Computed values

Task: estimate the r²SCAN result for a neutral missing Al atom (site 3 of 3) in Al3Ga3ScN7 (Cm) (cell size N_atoms = 42).
Answer: net spin magnetic moment per cell 3 Bohr magnetons and largest atomic spin magnetic moment 0.636 Bohr magnetons

Q: What does r²SCAN+D3(BJ)+SOC give for Si replacing P (site 2 of 2) in ordered CdSnP1.5Sb0.5 (C2) (1/12 substitution) (remark: doubtful: it includes the strain energy of another functional's geometry)?
A: The substitution energy is 1.4 eV.

Q: What does GGA-PBEsol give for a neutral missing Zr atom (12-fold site) in Zr8N2O (C2/m) (33-atom supercell, elemental reference states)?
A: The energy of formation is 2.9 eV.

Q: What does WC give for the (11-20) surface of KBiSSe (R3m) (8.3 Å film)?
A: The conduction band minimum below the vacuum level is 2.5 eV.

Task: estimate the r²SCAN+SOC result for Ca replacing Mg in Au6NiMg (P4/mmm) (1/4 substitution).
Answer: average DOS within approximately ±0.4 eV of the Fermi level 0.488 states/eV per atom

Q: What does r²SCAN give for the (0 0 1) surface of BaAsF (Cmcm) (film 6.5 angstroms in thickness)?
A: The IP is 3.3 eV.

Task: estimate the r²SCAN result for Cd replacing Ga in Ga2CuTa (P4/mmm) (1/16 substitution).
Answer: average DOS within approximately ±0.4 eV of the Fermi level 0.217 states/eV per atom

Q: What does HSE give for Ti replacing Al (site 2 of 5) in Al5GaAs3Sb3 (Pm) (1/20 substitution)?
A: The computed widest DOS gap near the Fermi level EF is 1.252 eV, the computed energy of the lowest unoccupied state relative to the highest occupied state is 1.252 eV, the net spin magnetic moment per cell is 1 Bohr magnetons and the largest atomic spin magnetic moment is 0.907 Bohr magnetons.

Q: What does TM give for a (100) surface slab of Pt5Rh (≈10 Å thick, Pt → Ir substitution at the outermost Pt sites)?
A: The computed electronic band gap is 0.0 eV.

Task: estimate the r²SCAN+D3(BJ) result for a neutral S vacancy (site 1 of 2) in Pt3TeS2Se3 (P3m1) (36-atom cell).
Answer: average DOS within approximately ±0.4 eV of the Fermi level 0.273 states/eV per atom

Q: What does GAM give for AlW2TiC2 (P63/mmc)?
A: The average DOS within approximately ±0.4 eV of the Fermi level is 0.438 states/eV per atom.

Q: What does HSE give for Pt3HfMg2 (P-3m1) (remark: doubtful: it includes the strain energy of another functional's geometry)?
A: The heat of formation is -1.0 eV atom⁻¹.